Simulation summary

Calculations on the Co-Pd-Pt compound CoPd₃Pt₃ [R3m] with EAM (force field) yield a Voigt–Reuss–Hill shear modulus of 64.90 GPa, a Hill Young's modulus EH of 179.2 GPa, a C11 of 373.7 GPa, a C12 of 218.0 GPa, a C13 of 189.2 GPa and a C33 of 325.6 GPa.

Calculations on pyrite-type GeN₂ (uniaxial ε_[111] = -3%, ε⊥ = 0) with r2SCANh yield a lowest photon energy hν with α ≥ 10 μm⁻¹ of 5.175 eV, a reflectance R at λ = 589 nm of 17.67 %, a 589 nm refractive index of 2.450, an optical extinction coefficient at a wavelength of 589 nm of 0.000, a 193 nm refractive index of 3.100 and an optical extinction coefficient at a wavelength of 193 nm of 0.436.

With PBEsol, we obtain for Bi₃La₆PTe₂ [C2/m] a formation energy from the elements of -1.33 eV per atom.

Calculations on CS₂ (carbon disulphide) [Pa3̄] with HSE06 yield a calculated VBM–CBM gap of 4.08 eV.